First-principles data

Formula	Symmetry	Method	Result	expt.
CaH<sub>6</sub>NaRh	#216	r2SCAN meta-GGA	ρ 3.11 g/cm³; E<sub>hull</sub> (compound itself excluded from the hull) -54 meV per atom; cohesive energy per atom 3.09 eV per atom	-
OPb<sub>2</sub>Zr<sub>6</sub>	#128	r2SCAN meta-GGA	ρ 8.79 g/cm³; E<sub>hull</sub> (compound itself excluded from the hull) 124 meV per atom; cohesive energy per atom 5.51 eV per atom; N(E<sub>F</sub>) 0.56 per eV per atom	-
SSbY<sub>2</sub>	#62	r2SCAN meta-GGA	ρ 5.24 g/cm³; E<sub>hull</sub> (compound itself excluded from the hull) 14 meV per atom; cohesive energy per atom 5.25 eV per atom; N(E<sub>F</sub>) 0.34 per eV per atom	-
Fe<sub>4</sub>Ni<sub>3</sub>O<sub>24</sub>P<sub>6</sub>	#2	r²SCAN+U	ρ 3.98 g/cm³; E<sub>hull</sub> (compound itself excluded from the hull) -4 meV per atom	-
Fe<sub>4</sub>H<sub>4</sub>Li<sub>12</sub>O<sub>32</sub>P<sub>7</sub>Ta	#1	r²SCAN+U	ρ 3.45 g/cm³; E<sub>hull</sub> (compound itself excluded from the hull) 66 meV per atom	-
HfTaV<sub>4</sub>	#216	r2SCAN meta-GGA	ρ 10.02 g/cm³; E<sub>hull</sub> (compound itself excluded from the hull) 48 meV per atom; cohesive energy per atom 5.52 eV per atom; N(E<sub>F</sub>) 1.48 per eV per atom	-
As<sub>2</sub>Ni<sub>4</sub>Zr	#136	r²SCAN+rVV10	ρ 8.66 g/cm³; E<sub>hull</sub> (compound itself excluded from the hull) -15 meV per atom; cohesive energy per atom 5.12 eV per atom; N(E<sub>F</sub>) 0.73 per eV per atom	-
K<sub>2</sub>O<sub>3</sub>Se	#147	r²SCAN+rVV10	ρ 3.09 g/cm³; E<sub>hull</sub> (compound itself excluded from the hull) -87 meV per atom; cohesive energy per atom 3.83 eV per atom	K2O3Se (phase not stated): density = 2.851 g/cm³